First-principles data

When the etch step (*Si)2(*SiH)GeH + H2O2(g) → (*Si)(*SiH)GeH(OH) + *Si(OH) (H2O2 breaking the Ge-Si back bond; Ge in place of the reacting Si atom) on Si(100)-(2×1), with one H on each dimer atom (1.18 nm² cell) is calculated with ωB97M-V//r2SCAN+rVV10 (remark: not checked against measurements), the reactant adsorption energy before reaction (negative means binding) is -0.30 eV and the energy of reaction, separated reactants to product is -3.49 eV.